Computed values

We ran r²SCAN on Hf₂TiVO₈ [Imm2] (remark: doubtful: the cell and its end members may not have kept one structure) and found that its energy of mixing from HfVO4 and HfTiO4 in the I41md structure is 6.310 meV/atom.